{"formula": "2H-AlN", "case": "substitutional O on the N site", "xc": "PBE0", "(+/-) thermodynamic transition level above the valence band edge [eV]": 5.52}